Calculated properties

Task: estimate the r2SCAN result for MoCr2Si in Ama2, No. 40.
Answer: closest Mo–Cr contact distance 2.31 angstrom, nearest-neighbour spacing d(Cr–Cr) 2.32 angstrom and closest Cr–Si contact distance 2.57 angstrom